r²SCAN+rVV10 run on CoTe3 [P-31m] finished: density = 7.33 g/cm³, formation energy ΔEcp relative to the most competing phases = 56 meV per atom, cohesive energy per atom = 3.21 eV/atom, DOS at the Fermi level = 0.40 per eV per atom
r2SCAN run on BaAg2SiO4 [I222], (011) surface finished: surface energy σ = 0.69 J/m^2
r2SCAN run on rhombohedral chromic sulfide (remark: the magnetic order is undecided) finished: magnetic moment per atom = 0.00 μB/atom
r2SCAN run on Zr5C3N2 [R-3m] finished: volume = 12.7 Å³/atom
rev-vdW-DF2 run on Cl11Li3Ti4 [P3] finished: magnetic moment per atom = 0.00 μB/atom
r2SCAN run on (10-10) Al5P3Te3 surface [P6_3] finished: IP = 5.61 eV
r2SCAN run on BeNb4NiSi2Ta4 [P4/nbm] finished: G-modulus = 129 GPa, E-modulus = 321 GPa
r²SCAN+rVV10 run on Ga32MoSb16Sn7Te8 [P-42m] finished: formation energy per atom = -0.13 eV/atom
r²SCANh run on KMnS2 [P-1] finished: computed band gap = 1.89 eV
r2SCAN run on Be12CN6O [R-3] finished: bulk modulus = 193 GPa
RPBE run on (0 0 1) As3Rb2Rh4Si surface [Amm2], slab: large finished: ΔE_C (RPBE) = 3.82 eV, RPBE adsorption energy of CH3 = 0.77 eV, ΔE_C* − ΔE_CH3* from RPBE = 3.05 eV
PBEsol run on Hf3N4Rb [R3m] finished: density = 10.30 g/cm³, formation energy ΔEcp relative to the most competing phases = 107 meV per atom, DOS at the Fermi level = 0.16 per eV per atom
PBEsol run on Hf2In4Sn [P4/mbm], interstitial hydrogen finished: H–host binding energy for a single guest atom = -0.10 eV, lattice volume expansion due to a single hydrogen interstitial = 3.9 Å3, change in the cell's net magnetic moment due to a single hydrogen interstitial = 0.00 μB
PBEsol run on ordered W0.5Mo0.5 [Cmme] finished: magnetic moment per atom = 0.00 μB/atom
HSE06 run on B6LiSi [R-3m] finished: computed direct band gap = 2.97 eV
r²SCANh run on Ag7As8CuO32Sr8 [Cmm2] finished: formation energy per atom = -1.82 eV/atom